Simulation summary

HSE06 on r2SCAN+rVV10 geometries run on w-Al₀.₆₇Sc₀.₃₃N:Ga with Ga at 8.33% of cation sites, (0001) film, -1% biaxial strain, Al₂₈Sc₁₆Ga₄N₄₈ SQS cell, homogeneous polarization switching via the h-BN-like structure (remark: not checked against measurements) finished: ferroelectric switching barrier = 313.8 meV per formula unit
r2SCAN+rVV10 run on rearranged, fluorinated (1̄11) surface of monoclinic ZrO₂ with fluorine on it, after adsorbing 6.0 molecules of HF per square nanometer, 1.33 nm^2 surface supercell (remark: a rebuilt layer, which a real surface needn't reach) finished: average Bader charge, before surface modification, on surface O atoms that receive 1 added H = -1.30 e, mean net atomic charge (Bader) after modification, surface O with 1 added H neighbors = -1.28 e, mean O–Zr back-bond length before modification, for back bonds that stay intact, surface O bonded to 1 of the added H = 2.087 angstrom, mean bond distance from surface O carrying 1 added H to its back-bonded Zr neighbours, intact bonds, after modification = 2.180 angstrom
HSE06-D3(BJ)//r2SCAN+rVV10 run on amorphous SiO2 with 4.1 OH per nm², carrying the product of O-H* + MoOF4 → O-MoOF3* + HF, reaction MoOF3* + H2 → MoHF3(OH)*, 1.45 nm² cell (remark: not checked against measurements; one patch of a glass that a learned potential made; the slab has a lower form) finished: reaction barrier from the adsorbed state = 2.45 eV, ETS relative to the separated reactants = 2.33 eV, reaction energy with the products still adsorbed, referenced to the separated reactants = 1.21 eV
ωB97X-D3(BJ) run on gaseous SiCl3(NiPr2)⁺, doublet, cation of: trichloro(diisopropylamino)silane finished: Hirshfeld atomic charge of Si = 0.42 e, Hirshfeld charge on each Cl atom = 0.00 e, Hirshfeld charge on the diisopropylamido ligand = 0.61 e, Hirshfeld spin density on Si = 0.03, Hirshfeld atomic spin population of each Cl = 0.00, Hirshfeld spin population on the diisopropylamido ligand = 0.92
B2GP-PLYP-D3(BJ)//ωB97X-D3(BJ) run on gas-phase dissociative ionization e⁻ + SiBr(NMe2)2 → Si(NMe2)2⁺ + Br + 2 e⁻ (remark: not checked against measurements) finished: 0 K thermochemical limit for the reaction = 9.62 eV
optB88-vdW//rev-vdW-DF2 run on CN/Ni(111), cell cross-section 0.85 nm^2 (remark: not checked against measurements) finished: adlayer formation energy per adsorbate at 1.2 nm⁻², from CH₄(g), NH₃(g) and H₂(g) = 2.10 eV, adlayer formation energy per adsorbate at 2.4 nm⁻², from CH₄(g), NH₃(g) and H₂(g) = 2.12 eV, adlayer formation energy per adsorbate at 3.5 nm⁻², from CH₄(g), NH₃(g) and H₂(g) = 2.14 eV, adlayer formation energy per adsorbate at 4.7 nm⁻², from CH₄(g), NH₃(g) and H₂(g) = 2.18 eV, adlayer formation energy per adsorbate at 11.8 nm⁻², from CH₄(g), NH₃(g) and H₂(g) = 2.96 eV
DFT (r2SCAN) run on amorphous form of InGaZnO₄, Ga atom (bonded to 4 O at 1.84 to 1.85 Å), melt-quench model no. 2, without defects (remark: such values missed their lab check; a learned potential made the glass) finished: NQCC C_Q for Ga-71 = 11.2 MHz, quadrupolar asymmetry = 0.70
PBE0-D3(BJ)//ωB97X-D3(BJ) run on gas-phase dissociative electron attachment e⁻ + c-Si6H12 → H11Si6 (SMILES [SiH]1[SiH2][SiH2][SiH2][SiH2][SiH2]1) + H⁻, parent molecule: cyclohexasilane (remark: not checked against measurements) finished: 0 K thermochemical limit for the reaction = 2.84 eV